Calculated properties

B1WC gives triclinic Br1 Cl1 O2 Pb2 Sr1 [P-1, triclinic] a calculated band gap of 3.4 eV. DFT-r2SCAN gives Ag6Cu5Al [Amm2] a lattice constant a of 8.974 Å, a lattice constant b of 2.794 Å and a lattice constant c of 14.14 Å. SG4 gives rhombohedral As2 Ga1 In1 [R-3m, rhombohedral] a density of states within about 0.2 eV of the Fermi level of 0.546 states/eV per atom and a mean Fermi velocity of 7.826 10⁵ m/s. mBEEF predicts that a neutral Co vacancy in W2Ru3Co3 [P-6m2] (24-atom cell) has a density of states within about 0.4 eV of the Fermi level of 0.843 states/eV per atom. rev-vdW-DF2 predicts that neutral antisite arsenic on the platinum sublattice (As_{Pt}) in hexagonal As1 Pt1 Y1 [P6_3/mmc, hexagonal] (36-atom host supercell) has a density of states within about 0.4 eV of the Fermi level of 0.338 states/eV per atom. DFT-HSE06 predicts that the neutral nickel self-interstitial (Ni_{i}) in tetragonal Ga1 Ni5 Se8 [I-4m2, tetragonal] (28-atom cell, chemical potentials of the pure elements) (remark: doubtful: it includes the strain energy of another functional's geometry) has a formation energy of 0.4 eV. DFT-HSE06 gives a neutral nitrogen monovacancy (V_{N}) (site 5 of 8) in rhombohedral In1 N8 Sc3 Y4 [R3m, rhombohedral] (48-atom cell, chemical potentials of the pure elements) (remark: doubtful: it includes the strain energy of another functional's geometry) a formation energy of 3.6 eV. DFT-PBEsol predicts that the (100) surface of Fe4Ni5 [I4/mmm] (11.3 Å film) has a calculated band gap of 0.0 eV. DFT-HSE06 predicts that the (1 0 0) face of orthorhombic Cu1 O3 Y1 [Pnma, orthorhombic] (t_film = 9.3 Å) has a surface energy of 1.0 J/m². PET-OMAD-S (machine-learned potential) gives the (11-20) face of rhombohedral Au4 La1 Mg2 Zn1 [R-3m, rhombohedral] (t_film = 6.8 Å) a surface energy of 0.9 J/m². DFT-r2SCAN gives tetragonal Ba2 Ga3 In1 Mg4 [P-4m2, tetragonal] a lattice constant a of 4.793 Å and a lattice constant c of 11.73 Å. evGW0@PBEsol gives triclinic Ag4 B4 S1 Se6 Te1 [P1, triclinic] an onset of strong absorption (10 per μm) of 3.012 eV, a reflectance at 589 nm of 26.30 %, a refractive index at 589 nm of 3.105, an extinction coefficient at 589 nm of 0.000, a refractive index at 193 nm of 2.136 and an extinction coefficient at 193 nm of 1.981.